Simulation summary

rev-vdW-DF2//r2SCAN+rVV10 gives the reaction O-AlH2(NMe3)* + O3 → O-AlH(NMe3)(OOOH)* (oxidant's insertion; following O-H* + AlH3(NMe3) → O-AlH2(NMe3)* + H2; the grafted Al is bonded to one O of the surface) on α-cristobalite SiO2(101) with 4.9 single silanols per nm² (1.63 nm² cell) (remark: not checked against measurements) an adsorption energy prior to reaction, negative for binding of -0.30 eV, a reaction energy relative to the separated reactants of -3.83 eV and an energy of the product at the best site found, relative to the separated reactants of -3.98 eV. harmonic transition-state theory on rev-vdW-DF2 gives SiCl$_2$CH$_3$* → CH$_3$* + SiCl$_2$* on Si-terminated Mo$_5$Si$_3$(110) (remark: this method missed its lab check on barriers) a decadic logarithm of the forward rate coefficient in s⁻¹ at 200 °C of 0.3, a decadic logarithm of the forward rate coefficient in s⁻¹ at 300 °C of 2.5, a decadic logarithm of the forward rate coefficient in s⁻¹ at 400 °C of 4.0 and a log10 of the reverse reaction rate per site in s⁻¹ at unit coverages and 300 °C of 1.1.